DFT results

When BaLaTl₂ [Fm3̄m] is calculated with GGA-PBE, the ΔH_f is -0.35 eV per atom.

When SrPb₂AuO₆ [Cmmm] is calculated with r²SCAN, the ΔH_f is -1.31 eV per atom.

When Sr2BiVO6 [Cmc21] is calculated with r²SCAN, the ΔH_f is -2.69 eV per atom.

When tetragonal double perovskite Ba₂YTaO₆ is calculated with r²SCAN, the ΔH_f is -3.48 eV per atom.

When LiSr₂CuAs₂ [Pmmn] is calculated with r²SCAN+rVV10, the ΔH_f is -1.07 eV per atom.

We ran rev-vdW-DF2 on Tl₂Sn₃Se₃Cl₂ [Imm2] and found that its ΔH_f is -0.68 eV per atom.

We ran r²SCAN on MnCo₂B₄ [Immm] and found that its ΔH_f is -0.28 eV per atom.

When GaPN₂ [P2₁] is calculated with HSE, the ΔH_f is -0.39 eV per atom.

We ran r²SCAN+rVV10 on Cs₂Mg₄In₂P₃ [I4/mmm] and found that its ΔH_f is -0.61 eV per atom.

We ran r²SCAN+rVV10 on NaSmSe₂ [R3̄m] and found that its ΔH_f is -1.98 eV per atom.

We ran r²SCAN on CdThN₂ [R3̄m] and found that its ΔH_f is -0.93 eV per atom.

We ran HSE06+D3 on Ga4P4Se3S13 [P1] and found that its ΔH_f is -0.47 eV per atom.